revTPSS gives Cu4NiAgAl6 (I4/mmm) a DOS near E_F (about ±0.4 eV) of 0.225 states/eV per atom.
BEEF-vdW predicts that Mg2NiAl3 (P6_3/mmc) has a DOS near E_F (about ±0.4 eV) of 0.322 states/eV per atom.
r²SCAN gives Mg4Pt5Al (P4/mmm) a DOS near E_F (about ±0.4 eV) of 0.231 states/eV per atom.
HISS predicts that a neutral gallium-site vacancy in YbGa2Al2 (I4/mmm) (25-atom host supercell) has a DOS near E_F (about ±0.4 eV) of 0.215 states/eV per atom.
DFT-LDA gives a nickel dopant on a cobalt site (site 8 of 9) in Co9Ag7 (P3m1) (11.1% Ni-doped) a DOS near E_F (about ±0.4 eV) of 0.917 states/eV per atom, a near-E_F spin polarization of -53.36 %, a total spin moment m_s of the cell of 13.16 Bohr magnetons and a maximum atom-resolved spin moment of 1.651 Bohr magnetons.
HISS predicts that a copper dopant on a ruthenium site in EuRu2P2 (I4/mmm) (1-in-10 replacement) has a DOS near E_F (about ±0.4 eV) of 0.285 states/eV per atom, a near-E_F spin polarization of 7.25 %, a total spin moment m_s of the cell of 36.47 Bohr magnetons and a maximum atom-resolved spin moment of 6.942 Bohr magnetons.
HSE predicts that a neutral zirconium-site vacancy in Hf3Zr3CoSb2 (P-62m) (27-atom host supercell) has a DOS near E_F (about ±0.4 eV) of 0.633 states/eV per atom.
r²SCAN predicts that Fe3Pt5Ni2 (P2/m) has a DOS near E_F (about ±0.4 eV) of 0.663 states/eV per atom, a near-E_F spin polarization of -51.40 % and a maximum atom-resolved spin moment of 3.359 Bohr magnetons.
r²SCAN predicts that neutral oxygen in an interstitial position in CsRu2As2 (I4/mmm) (25-atom host supercell) has a DOS near E_F (about ±0.4 eV) of 0.630 states/eV per atom.
rVV10 predicts that a chlorine dopant on a sulfur site (site 2 of 3) in Ta2PdS6 (C2/m) (1-in-18 replacement) has a DOS near E_F (about ±0.4 eV) of 0.184 states/eV per atom.
MGGAC predicts that a neutral silver interstitial in Ba2MgAg3Zn4 (P-4m2) (30-atom host supercell) has a DOS near E_F (about ±0.4 eV) of 0.536 states/eV per atom.
r²SCAN gives a neutral titanium-site vacancy (site 4 of 4) in Ti4Ru2NiAl9 (P4mm) (32-atom host supercell) a DOS near E_F (about ±0.4 eV) of 0.602 states/eV per atom.